Computed values

HSE06 on r²SCAN geometries predicts that a Ga atom (bonded to 4 O; 3.61 Å from the defect) at interstitial H (charge -1; as a hydroxyl; nearest metals Ga at 2.5 Å, In at 2.7 Å, In at 2.9 Å, In at 2.9 Å and Zn at 3.0 Å) in non-crystalline InGaZnO4 (remark: such values missed their lab check; a learned potential made the glass; it may ionize in a larger cell; metals trap two of the electrons, and in HSE06 such forms are almost never as stable as charge +1; includes a lasting rearrangement of the glass) has a quadrupole coupling C_Q of ⁷¹Ga of 26.7 MHz.